Calculated properties

LDA gives a bilayer of GaSe-type GaInSe2 (Se-In-Ga-Se from the bottom) on GaSe-type GaInSe2 (Se-Ga-In-Se from the bottom) midway between AbbA BaaB and AbbA CbbC stacking (anion positions in capital letters, lowest atomic plane first) (remark: not checked against measurements) an energy relative to AbbA BaaB stacking of 16.29 meV per unit cell and an interlayer spacing between the facing atomic planes of 3.100 Å.